Calculated properties

With HSE06 on r2SCAN geometries, we obtain for an extra W atom in organosilicate glass (SiCOH) with one methyl group to three Si (average of the lowest-energy sites of the cells) (remark: not checked against measurements; the glass is a bond-switching model) a (2+/+) double donor level above the valence band of 2.47 eV and a (+/0) donor level above the valence band of 3.34 eV.
Calculations on N_O in amorphous In-Zn oxide (In:Zn = 1:2) (first coordination shell of the O site before defect formation: Zn 2.00 Å, In 2.08 Å, Zn 2.09 Å, In 2.09 Å) with HSE06 (relaxed in HSE06) (remark: a learned potential made the glass; not checked against measurements, and a related check on crystals missed; one site in one model; may include the glass's own relaxation; a lower form of another sort isn't counted) yield a (+/−) transition level above the valence band of 1.97 eV.
Calculations on Pb on Zr's site in monoclinic ZrO2 (space group P21/c) (net spin 0 μB at charge 0 and 1 μB at charge -1) with DD-r2SCAN (remark: one charge is never the lowest (negative U)) yield a (0/−) acceptor level above the valence band of 3.63 eV and a (0/−) acceptor level below the conduction band of 2.38 eV.
Calculations on the Ti interstitial (Ti_{i}) in ordered In0.25Al0.75P (space group P-43m) (ordered alloy) with DD-RSH-CAM (remark: a lower state may be missing; less sure for a partly filled d or f shell; this method missed its lab check) yield a (3+/2+) triple donor level above the valence band of 0.38 eV, a (3+/2+) triple donor level below the conduction band of 2.17 eV, a (2+/+) double donor level above the valence band of 1.20 eV and a (2+/+) double donor level below the conduction band of 1.35 eV.
With r2SCAN+rVV10, we obtain for CH on Se's site in free-standing monolayer 1T-ZrSe2 (remark: a shallow level, mostly set by the cell's size; depends on the cell's size; one charge is never the lowest in HSE06 (negative U); such values missed their lab check) a (0/−) acceptor level above the valence band of 0.15 eV, a (0/−) acceptor level below the conduction band of 0.69 eV and a (0/-1) transition level referenced to vacuum of -5.84 eV.
With DD-RSH-CAM, we obtain for a vanadium-on-Sc substitution in ordered Sc0.125Al0.875N (space group Cm) (ordered alloy) (remark: less sure for a partly filled d or f shell; this method missed its lab check) a (2+/+) double donor level above the valence band of 1.65 eV, a (2+/+) double donor level below the conduction band of 4.36 eV, a (+/0) donor level above the valence band of 2.62 eV, a (+/0) donor level below the conduction band of 3.38 eV, a (0/−) acceptor level above the valence band of 5.44 eV and a (0/−) acceptor level below the conduction band of 0.56 eV.
With r2SCAN with HSE06 band edges, we obtain for an Ag-on-Si substitution (AgSi) in quartz (silica) (space group P3221) (remark: less sure for a partly filled d or f shell; an unsure finite-size correction; the carriers may be the host's own; a charge may not be stable; the host's gap may be too narrow) a (3+/2+) triple donor level above the valence band of 0.53 eV and a (3+/2+) triple donor level below the conduction band of 7.27 eV.
Calculations on a Mg-on-Al substitution next to a Mg-on-Al substitution (MgAl–MgAl) in wurtzite aluminum nitride (space group P63mc) (most stable geometry for each charge state) with DFT (r2SCAN) (remark: one charge would lose its carrier to a band; not checked against measurements) yield a (+/0) donor level above the valence band of -0.13 eV, a pressure dependence of the (+1/0) level above E_V, d(E_T − E_V)/dP of -3 meV/GPa and a pressure coefficient of E_C − ε(+1/0) of 45 meV/GPa.
Calculations on interstitial Ag in BN (space group F-43m) with r2SCAN with HSE06 band edges (remark: a lower state may be missing; not converged with the cell's size; less sure for a partly filled d or f shell; the host's gap may be too narrow; the guest may have taken a host atom's site) yield a (+/−) transition level above the valence band of 3.11 eV and a (+/−) transition level below the conduction band of 2.68 eV.
Calculations on Cr on Ga's site in zinc-blende GaAs (space group F-43m) (in its lowest form at each charge) with DD-r2SCAN yield a (0/−) acceptor level above the valence band of 0.73 eV, a pressure dependence of the (0/-1) level above E_V, d(E_T − E_V)/dP of 14 meV/GPa and a pressure coefficient of E_C − ε(0/-1) of 99 meV/GPa. Experiment gives GaAs (F-43m) a defect level above the valence band of 0.64 eV (for Cr, deep acceptor, Cr introduced by diffusion, approximate).
With DD-RSH-CAM, we obtain for a Zn-on-Ga substitution (ZnGa) in wurtzite gallium nitride (space group P63mc) (remark: this method missed its lab check) a (+/0) donor level above the valence band of 0.18 eV and a (+/0) donor level below the conduction band of 3.46 eV.
With hybrid DFT (HSE06), we obtain for an adatom of Si on free-standing monolayer phosphorene (remark: a charge is only barely stable; such values missed their lab check) a (+/0) donor level above the valence band of 0.06 eV, a (+/0) donor level below the conduction band of 1.54 eV and a (+1/0) transition level referenced to vacuum of -5.40 eV.
With G₀W₀@r2SCAN + r2SCAN relaxation energies, we obtain for interstitial B in InAl3As4 (space group P-43m) (an ordered alloy) (remark: a charge may not be stable; a lower state may be missing; not converged with the cell's size; not checked against measurements) a (3+/+) transition level above the valence band of 0.09 eV.
Calculations on Al_i (intralayer) in free-standing monolayer 2H-WS2 with dielectric-dependent range-separated hybrid r2SCAN (remark: the same atoms are lower as another defect; such values missed their lab check) yield a (0/−) acceptor level above the valence band of 1.90 eV, a (0/−) acceptor level below the conduction band of 1.03 eV and a (0/-1) transition level referenced to vacuum of -4.53 eV.
With DD-r2SCAN, we obtain for Si on a lattice site next to a C vacancy (SiC–VC) in cubic diamond (carbon) (overall spin moment 1 μB when the defect charge is -1, 0 μB when it is -2) a (−/2−) double acceptor level above the valence band of 2.36 eV and a (−/2−) double acceptor level below the conduction band of 3.22 eV.
With HISS, we obtain for a Si-on-Hf substitution next to a W-on-Hf substitution (SiHf–WHf) in m-hafnium oxide (N↑ − N↓ equivalent to 1 μB at q = +1 and 2 μB at q = 0, higher-lying local minimum at q = 0) (remark: this method missed its lab check) a (+/0) donor level above the valence band of 4.44 eV and a (+/0) donor level below the conduction band of 2.14 eV.
Calculations on the Si interstitial (Si_{i}) in ordered Ga0.25Al0.75P (space group P-43m) (ordered alloy) with DD-RSH-CAM (remark: a lower state may be missing; the guest may have taken a host atom's site; this method missed its lab check) yield a (4+/2+) transition level above the valence band of 0.74 eV and a (4+/2+) transition level below the conduction band of 1.72 eV.
Calculations on C on S's site in free-standing monolayer MoSSe (Janus 2H) with dielectric-dependent range-separated hybrid r2SCAN (remark: a charge is only barely stable; such values missed their lab check) yield a (+/0) donor level above the valence band of 0.15 eV, a (+/0) donor level below the conduction band of 2.45 eV and a (+1/0) transition level referenced to vacuum of -6.19 eV.
With DD-RSH-CAM, we obtain for a Ce-on-Zn substitution (CeZn) in ordered Mg0.5Zn0.5O (space group Pmc21) (ordered alloy) (remark: less sure for a partly filled d or f shell; the host's gap may be too wide; not checked against measurements) a (2+/+) double donor level above the valence band of 3.10 eV and a (2+/+) double donor level below the conduction band of 2.64 eV.
With r2SCAN+rVV10, we obtain for P_O point defect in suspended monolayer BiOCl (remark: such values missed their lab check) a (2+/+) double donor level above the valence band of 1.75 eV, a (2+/+) double donor level below the conduction band of 1.45 eV, a (+2/+1) transition level referenced to vacuum of -5.96 eV, a (−/2−) double acceptor level above the valence band of 3.70 eV, a (−/2−) double acceptor level below the conduction band of -0.50 eV and a (-1/-2) transition level referenced to vacuum of -4.01 eV.
With DD-PBE0 on r2SCAN geometries, we obtain for interstitial Co in amorphous LaAlO3 (average of the lowest-energy sites of the cells) (remark: not checked against measurements; a learned potential made the glass; an electronic state is unsure) a (0/−) acceptor level above the valence band of 5.64 eV.
With DFT (r2SCAN), we obtain for a Sc-on-Hf substitution next to an O-site vacancy (ScHf–VO) in ordered Hf0.5Zr0.5O2 (space group Pc) (ordered phase of the alloy, minimum-energy defect configuration at each q) (remark: its two charges lie on unlike sites or axes; not checked against measurements) a (0/−) acceptor level above the valence band of 3.49 eV, a pressure dependence of the (0/-1) level above E_V, d(E_T − E_V)/dP of -6 meV/GPa and a pressure coefficient of E_C − ε(0/-1) of 19 meV/GPa.
With hybrid DFT (HSE06), we obtain for a Zn-on-Ge substitution (ZnGe) in argutite (germanium dioxide) (N↑ − N↓ equivalent to 2 μB at q = 0 and 1 μB at q = -1, higher-lying local minimum at q = 0) a (0/−) acceptor level above the valence band of 0.34 eV and a (0/−) acceptor level below the conduction band of 3.43 eV.
With HISS, we obtain for an Al-on-Si substitution next to antisite Si on the N sublattice (AlSi–SiN) in β-silicon nitride (space group P63/m) (on N bonded to 3 Si at 1.73 Å on average, magnetization 1 μB per cell at charge +1 and 0 μB per cell at charge 0) (remark: one charge is never the lowest (negative U); the pair isn't bound at some charges; this method missed its lab check) a (+/0) donor level above the valence band of 2.19 eV and a (+/0) donor level below the conduction band of 4.43 eV.